First-principles data

Q: What does HSE06 ΔSCF on r²SCAN+rVV10 geometries give for a Hf atom (in HHfI2S; bonded to S and 2 I, and to 2 O of the surface) of the adsorbed product of the step O-HfI3* + H2S → O-HfI2(SH)* + HI (earlier: HfI4 binds at O-H and loses I as HI) on silanol-terminated SiO$_2$ (α-cristobalite, (101) face) with 4.9 single ≡Si–OH sites per nm² (coverage 0.61 per nm²) (remark: its lab check passed, but had no case like this; its calibration, in a metal, may not carry over; the product may have lower forms; less sure for a transition metal in a compound)?
A: The Hf 4f7/2 core-electron binding energy (CEBE) from the adsorbate-free substrate's vacuum level on a scale anchored to one measured line is 22.77 eV.

Q: What does B2GP-PLYP-D3(BJ)//ωB97X-D3(BJ) give for gaseous PMe2(OSiMe3) (name: dimethyl(trimethylsiloxy)phosphine) (remark: not checked against measurements)?
A: The ionisation energy (vertical) is 8.25 eV and the adiabatic ionisation potential (AIP) is 7.33 eV.